DFT results

Task: estimate the r2SCAN+rVV10 result for a Ta atom (bonded to 5 F, and to O of the surface) of intact adsorbed TaF5 on low-cristobalite SiO2 (101) facet carrying trimethylsilyloxy groups at 2.4/nm² and OH at 2.4/nm² (coverage = 0.61/nm2) (remark: one of several forms of this termination).
Answer: shortest Ta-F bond distance 1.85 Å, longest Ta-F bond distance 1.90 Å, adsorbate–surface Ta–O bond length 2.22 Å and height along the surface normal, measured from the adsorbate-free slab's topmost heavy atom -1.4 Å